Calculated properties

formula, system, method, V(3d) character of the attached electron's orbital at the anion's equilibrium geometry [%], Cl(3p) character of the attached electron's orbital at the anion's equilibrium geometry [%], r.m.s. radius of the attached electron's orbital in the geometry-optimised anion [angstrom]
gaseous V(NtBu)Cl3, name: (tert-butylimido)trichlorovanadium, ωB97M-V//ωB97X-D3(BJ), 75, 19, 1.3